1. Sc2Pt4Al3 (space group Cmce), (151) surface: r²SCAN adsorption energy of F by r2SCAN -2.225 eV